Computed values

Task: estimate the BEEF-vdW result for Ba2PtH4 (I4/mmm).
Answer: elastic stiffness coefficient c33 55.76 GPa, elastic stiffness coefficient c44 4.53 GPa, Voigt-Reuss-Hill Poisson ratio ν_VRH 0.337, polycrystalline longitudinal elastic wave velocity v_l 2.747 km/s, aggregate shear-wave velocity V_S 1.362 km/s and Debye temperature (elastic) 173.2 K

Q: What does r²SCAN+SOC give for rhombohedral titanium niobium aluminum carbide (TiNb2AlC3) (R3m)?
A: The DOS near E_F (about ±0.2 eV) is 0.625 states/eV per atom.

Task: estimate the HSE06 result for WRu2Zn (Fm-3m) (at 7.5 GPa).
Answer: lowest Γ-point phonon frequency excluding acoustic modes (imaginary reported as negative) 150.8 cm^-1

Q: What does r2SCAN give for orthorhombic Ti2AgAu5 intermetallic (Cmmm)?
A: The calculated band gap is 0.00 eV.